DFT results

When Pt2RuTiSi5 (P3m1) is calculated with HLE17, the DOS within ~0.2 eV of EF is 0.409 states/eV per atom. We ran DFT (PBEsol) on NiFe2 (P-3m1) (-2% equibiaxial strain in (11-20)) and found that its DOS within ~0.2 eV of EF is 1.385 states/eV per atom, its average vF is 2.552 10⁵ m/s, its max. atomic spin moment ms is 2.271 Bohr magnetons and its mean in-plane normal stress in the tension-positive convention is -7.690 GPa. We ran DFT (PBEsol) on NiPt3 (P4/mmm) and found that its DOS within ~0.2 eV of EF is 1.490 states/eV per atom, its average vF is 3.265 10⁵ m/s, its spin polarization around the Fermi energy is -20.53 % and its max. atomic spin moment ms is 0.784 Bohr magnetons. We ran DFT (PBEsol) on Co3Ni7 (Amm2) (+1% uniaxial strain along [100]) and found that its DOS within ~0.2 eV of EF is 1.282 states/eV per atom, its spin polarization around the Fermi energy is -75.77 %, its max. atomic spin moment ms is 1.694 Bohr magnetons, its total energy per atom referenced to zero strain is 0.575 meV/atom and its uniaxial stress (+ tensile, − compressive) is 1.936 GPa. We ran DFT (PBEsol) on NbTi5C2As2 (Amm2) and found that its DOS within ~0.2 eV of EF is 0.417 states/eV per atom. When Si4CSn3 (R3m) (external pressure of 1 GPa) is calculated with DFT-LDA, the DOS within ~0.2 eV of EF is 0.168 states/eV per atom. When Ir2PtPd (P4/mmm) is calculated with r2SCAN meta-GGA, the DOS within ~0.2 eV of EF is 1.174 states/eV per atom and the average vF is 3.959 10⁵ m/s. When CrMn2Ir (Fm-3m) is calculated with WC (remark: doubtful), the DOS within ~0.2 eV of EF is 0.681 states/eV per atom, the average vF is 2.327 10⁵ m/s, the spin polarization around the Fermi energy is 32.00 % and the max. atomic spin moment ms is 3.361 Bohr magnetons. We ran DFT (PBEsol) on Sn4Pt (Ccce) (shear strain of +2.25% between the [010] and [001] directions) and found that its DOS within ~0.2 eV of EF is 0.312 states/eV per atom, its total energy per atom referenced to zero strain is 0.727 meV/atom and its σ_shear is 0.372 GPa. When AuAgO2 (Cmcm) (lattice parameters set to NaAuO2 values) is calculated with DFT (PBEsol), the DOS within ~0.2 eV of EF is 0.140 states/eV per atom. When ZrNi3Ge2Si2 (Pm) (+5.4% shear strain between [010] and [100]) is calculated with optB88-vdW, the DOS within ~0.2 eV of EF is 0.391 states/eV per atom. When NiCa2Ge2 (C2/m) is calculated with DFT-LDA, the DOS within ~0.2 eV of EF is 0.511 states/eV per atom.